First-principles data

Formula & Symmetry & Theory & Remark & Formation energy per atom [eV/atom] & lab value \\
\hline
Al4BN4P & R3m & rSCAN & doubtful: it includes the strain energy of another functional's geometry & -0.93 & - \\
BaSi₇P₁₀ & P1 & SCAN & doubtful: it includes the strain energy of another functional's geometry & -0.37 & - \\
NaCoC4O4 & I-4m2 & r2SCAN meta-GGA & - & -0.83 & - \\
Ta3GaC2 & P63/mmc & PET-OMAD-S (machine-learned potential) & - & -0.62 & - \\
TiPt2Al5 & I4/mmm & r²SCAN+rVV10 & - & -0.73 & - \\
CsAgCdSe₂ & I4̄m2 & r2SCAN meta-GGA & - & -0.84 & - \\
C₇H₆IN₃O₄S₂ & P1 & r²SCAN+D3(BJ) & - & -0.33 & - \\
B2 barium monoxide & - & DFT-LDA & doubtful: it includes the strain energy of another functional's geometry & -2.52 & BaO (NaCl type, Fm-3m): formation enthalpy -553.5 kJ/mol (298 K) \\
Hf₅AgIn₄ & P4/mmm & DFT (PBEsol) & - & -0.19 & - \\
Nb₄Ta₃Mo₂ & P3̄m1 & DFT-LDA & - & -0.06 & - \\
Os₄Rh₅ & I4/mmm & AM05 & doubtful: it includes the strain energy of another functional's geometry & 0.03 & - \\
Co₅Ru₂ & C2/m & DFT (PBEsol) & - & 0.12 & - \\
C₆H₆N₂O₄Se & Cc & DFT-LDA & doubtful: it includes the strain energy of another functional's geometry & -0.21 & - \\
Pd₃Si & Pm3̄m & HSE06 hybrid DFT & - & -0.53 & Pd3Si (Pnma): formation enthalpy -252.3 kJ/mol \\
ZrSnPtS₆ & P3m1 & r²SCAN+rVV10 & - & -0.98 & - \\
mitrofanovite Pt₃Te₄ & R3̄m & r²SCAN+rVV10 & doubtful: two programs disagree under rev-vdW-DF2 & -0.42 & - \\
Mg8Ag6AlGa & I4/mmm & r²SCAN+SOC & doubtful: it includes the strain energy of another functional's geometry & -0.16 & - \\
Mo3Pt5 & Pmm2 & DFT (PBEsol) & - & -0.25 & - \\
Mg₂SiGeO₆ & C2/m & DFT (PBEsol) & - & -2.41 & - \\
BaSCl & C2/m & SevenNet-l3i5 (machine-learned potential) & doubtful: it relaxed to a cell whose proportions differ from the given one's by over 8% & -1.94 & - \\
dicobalt nitride & P3̄1m & RPA@r²SCAN & - & 0.24 & - \\
HfZr2PdNi3Sb4 & Pm & DFT-LDA & doubtful: it includes the strain energy of another functional's geometry & -0.51 & - \\
InGa₂AlSb₄ & I4̄ & DFT (PBEsol) & - & -0.10 & - \\
WMo₂SiN₂ & P4mm & PET-OMat-S (machine-learned potential) & - & -0.16 & - \\
MgLaPt₂Al₂ & P3̄m1 & RPA@r²SCAN & - & -0.94 & - \\
AgCuBi₂O₂S₂ & P4̄m2 & rev-vdW-DF2 & - & -0.77 & - \\
Nb3VPt8 & Immm & r2SCAN meta-GGA & - & -0.68 & - \\
TaNiCu2 & Pmmn & SevenNet-l3i5 (machine-learned potential) & - & -0.09 & - \\
Cd2SnS3 & P-3m1 & DFT (PBEsol) & - & -0.51 & - \\
LaFeSi₃ & I4mm & optB88-vdW & doubtful: it includes the strain energy of another functional's geometry & -0.55 & - \\
PdCu₄In & F4̄3m & DFT-LDA & doubtful: it includes the strain energy of another functional's geometry & -0.08 & - \\
HfAgSi₂ & P4/nmm & OFR2 & - & -0.28 & - \\